{"formula": "bare Si(001) slab with the (2×1) reconstruction", "case": "band of the bend of SiH bonded to two Cl and Ge (the higher in wavenumber of 2 such; one mode per cell) at the reacting site after the step SiH2Cl2(g) → SiHCl2* + H* (at the two atoms of one dimer (bare Si and bare Ge)), 2.4 nm² per periodic cell", "xc": "r²SCAN+rVV10", "remark": "not checked against measurements; this method's intensities are noisy on Si and Ge, and weak ones by twofold or more; the product may have lower forms", "infrared intensity I⊥ (per cell, field perpendicular to the surface plane) [km/mol]": 0.8}
{"formula": "α-cristobalite SiO2(101) with 4.9 single silanols per nm²", "case": "band of the rock of CH3 bonded to C (mixed with the bend of CH bonded to two C and Hf; the higher in wavenumber of 2 such; 3 modes per cell) at the reacting site after the step O-H* + Hf(MeCp)2Me(OMe) → O-Hf(MeCp)2(OMe)* + CH4, 1.6 nm² cell", "xc": "r²SCAN+rVV10", "remark": "not checked against measurements; the product may have lower forms", "infrared intensity I⊥ (per cell, field perpendicular to the surface plane) [km/mol]": 30}